Calculated properties

We ran r2SCAN meta-GGA on an O atom (bonded to 2 In and 1 Ga; to 1 In and 2 Ga without the defect; 3.38 Å from the defect) at an O vacancy (charge +2; the missing O was bonded to 2 Ga; nearest metals Ga at 2.7 Å, Ga at 2.7 Å, Ga at 2.9 Å, Ga at 2.9 Å and Ga at 3.4 Å) in amorphous indium-gallium oxide (1:5 In:Ga) (remark: not checked against measurements; a learned potential made the glass; includes a lasting rearrangement of the glass; without the cell's charged background, about 0.2 eV higher per unit of positive charge; with the core hole its sign may differ) and found that its initial-state O 1s binding energy relative to the average for oxygen in the defect-free film is -0.32 eV and its O 1s binding energy shift in the initial-state approximation, relative to the same atom without the defect is -0.76 eV. We ran rev-vdW-DF2 on Ti(N(CH3)2)2Cl2 adsorbed on Al-terminated γ-TiAl(110) precovered with 5.8 C2H5 per nm² (lateral cell area: 1.37 nm²) (remark: the surface itself rearranges; may include a further rebuilding of the surface) and found that its longest Ti-N bond length in the adsorbate is 1.88 Å, its longest C-N bond length in the adsorbate is 1.46 Å and its d_Ti–Cl of the adsorbed species is 2.25 Å. When the reaction Sr* + 2 F* + HCOOH(g) → Sr vacancy + SrF(HCOO)(g) + HF(g) at a top Sr atom (originally bonded to 7 F) on (111) SrF2 surface (A = 1.29 nm² per surface cell) is calculated with rev-vdW-DF2//r2SCAN+rVV10 (remark: r2SCAN+rVV10 missed its lab check on which materials etch), the ΔE_overall per atom removed is 5.87 eV. We ran r2SCAN meta-GGA on a Zn atom (bonded to 3 O; to 4 O without the defect; 2.41 Å from the defect) at an O vacancy (charge +2; the missing O was bonded to 1 Ga and 2 Zn; nearest metals Zn at 2.4 Å, Ga at 2.4 Å, Zn at 3.0 Å, Zn at 3.2 Å and Zn at 3.5 Å) in amorphous gallium-zinc oxide (1:2 Ga:Zn) (remark: such values missed their lab check; a learned potential made the glass) and found that its ⁶⁷Zn C_Q is 57.4 MHz and its EFG asymmetry parameter η is 0.26. We ran PBE0-D3(BJ) on r2SCAN+rVV10 geometries on the reaction Si-O + CH3OH → Si-OCH3 + H-O of one molecule with one Si-O bond in phosphosilicate glass with one P to eight Si (modelled as Si32P4O74) (at the bond with the lowest transition state found) (remark: barely checked against measurements; the glass is a bond-switching model; probably about 0.2 eV too low, to judge by coupled cluster on molecules) and found that its E_a (from the molecule's lowest state next to the bond) is 0.80 eV. We ran LAK on r2SCAN geometries on a Zn atom (bonded to 4 O; 3.48 Å from the defect) at interstitial H (charge -1; as a hydroxyl; nearest metals In at 2.5 Å, In at 2.5 Å, Zn at 2.5 Å, In at 2.6 Å and In at 2.7 Å) in amorphous mixed oxide of indium, gallium and zinc in the atomic proportions 5:1:3 (remark: such values missed their lab check; a learned potential made the glass; it may ionize in a larger cell; metals trap two of the electrons, and in HSE06 such forms are almost never as stable as charge +1; includes a lasting rearrangement of the glass; the sign means little, as η is near 1) and found that its ⁶⁷Zn C_Q is -20.5 MHz. When W diffusing by the vacancy mechanism in Ni3Si (space group Pm-3m) (Ni-site substitutional–vacancy pair, vacancy also on the Ni site) is calculated with r2SCAN meta-GGA (remark: not checked against measurements; an upper bound; activation energies built on it missed their lab check), the activation energy for migration in three dimensions is 1.01 eV and the highest transition-state energy among the impurity hops, referenced to the ground-state impurity–vacancy complex is 0.84 eV. We ran HSE06 on r2SCAN+rVV10 geometries on the polar Pca2₁ phase of Hf0.5Zr0.5O2 with 12.5 cat.% Gd and compensating vacancies on 3.12% of O sites (epitaxially strained to the (001) plane of the polar phase at 0% biaxial strain, in its own lowest-energy orientation, single Hf14Zr14Gd4O62 SQS) (remark: not checked against measurements; 4f levels left out) and found that its highest occupied level relative to that of the polar Pca2_1 film, aligned at the anions is 0.00 eV and its E_CBM − E_CBM(polar Pca21 film), aligned at the anions is 0.00 eV. When Al on Si's site next to a vacancy of N in β-Si3N4 (space group P63/m) (on the N site with 3 Si neighbours at a mean 1.73 Å, net spin 0 μB at charge 0 and 1 μB at charge -1) is calculated with HISS (remark: this method missed its lab check), the (0/−) acceptor level above the valence band is 4.13 eV and the (0/−) acceptor level below the conduction band is 2.50 eV. We ran LAK ΔSCF on r2SCAN geometries on an O atom (bonded to 3 Al at 1.78 to 1.92 Å; 2.5 Å from the defect's centre; 3.7 Å into the amorphous Al2O3 from the electrode's outer plane) at an O vacancy (1.4 Å outside the electrode's outer plane) in a stack of W(110)/a-Al2O3/W(110) stack with 6.2 extra O atoms per nm² (remark: atoms' shifts narrowly missed their lab check; one small model of the interface; the stack has a lower, rebuilt form; the shift's zero is unsure by a few tenths of an eV) and found that its E_B(O 1s) − ⟨E_B⟩(O 1s in defect-free amorphous Al2O3, 3–5.5 Å from the metal) is -0.04 eV. We ran r2SCAN+rVV10 on rev-vdW-DF2 geometries on an ordered monolayer of the carboxylic acid C5H10O2 (R-COOH → RCOO* + ½ H2, R = butyl) on clean ZrN(100) surface (remark: not checked against measurements; a small difference, which magnifies errors) and found that its reaction energy ΔE_r per molecule inserted into the monolayer (from 3.18 to 3.82 molecules/nm², negative if downhill) is -2.8 eV and its reaction energy ΔE_r per molecule inserted into the monolayer (from 3.82 to 4.77 molecules/nm², negative if downhill) is -3.5 eV. When gaseous FeCl(CO)4 (name: tetracarbonylchloroiron) is calculated with binary-encounter-Bethe (BEB) theory on Hartree-Fock orbitals with an ωB97M-V threshold (remark: not checked against measurements), the total cross section for ionization by electron impact at 10 eV is 0.211 Å², the total cross section for ionization by electron impact at 12 eV is 0.573 Å², the total cross section for ionization by electron impact at 15 eV is 1.69 Å² and the total cross section for ionization by electron impact at 20 eV is 3.79 Å². We ran HSE06-D3(BJ)//r2SCAN+rVV10 with a CCSD(T) cluster correction on the etch step (*Si)2(*SiH)Si• + CH3F(g) → (*Si)2(*SiH)SiF + CH3(g) (the dangling bond taking F from CH3F) on Si(100)-(2×1), with one H on each dimer atom (1.18 nm² cell) (remark: this method missed its lab check on barriers; semilocal DFT tends to lower or remove radicals' barriers) and found that its ΔE‡ relative to the adsorbed reactants is 1.12 eV, its saddle-point energy relative to the separated-reactant asymptote is 0.93 eV, its reverse barrier from the adsorbed products is 2.05 eV and its overall activation energy (maximum energy rise from any state to any later state, desorption included) is 1.12 eV. We ran LDA on PBEsol geometries on random substitution of hafnium by copper in HfN (space group Fm-3m) (2.9 defects per 100 lattice sites, i.e. 6% of the Hf sublattice) and found that its DOS at E_F is 0.28 states/(eV atom). We ran r2SCAN meta-GGA on an O atom (bonded to 1 In, 1 Ga and 2 Zn; 3.05 Å from the defect) at an O vacancy holding one H (charge +1; as H on metal; the missing O was bonded to 1 In and 2 Zn; nearest metals Zn at 1.9 Å, Zn at 2.0 Å, In at 2.1 Å, In at 3.3 Å and Ga at 3.4 Å) in amorphous mixed oxide of indium, gallium and zinc in the atomic proportions 3:1:2 (remark: not checked against measurements; a learned potential made the glass; without the cell's charged background, about 0.2 eV higher per unit of positive charge; with the core hole its sign may differ) and found that its initial-state O 1s binding energy relative to the average for oxygen in the defect-free film is 0.63 eV and its O 1s binding energy shift in the initial-state approximation, relative to the same atom without the defect is 0.24 eV. We ran HSE06 (partly with r2SCAN force constants) + T-matrix and Boltzmann transport on a Mn(i) center in cubic GaAs (charge state +2, 5 unpaired electrons, free-carrier scattering neglected, defect concentration 1 × 10²⁰ cm⁻³, T = 300 K, RTA) (remark: the same calculation in r2SCAN missed its lab check on dopants that give free carriers; the defect's scattering is probably a little low; leaves out scattering by the defect's spin or reorientation) and found that its frequency at which the cumulative κ_L reaches 50% of its total is 1.5 THz and its phonon mean free path at 50% cumulative thermal conductivity is 300 nm.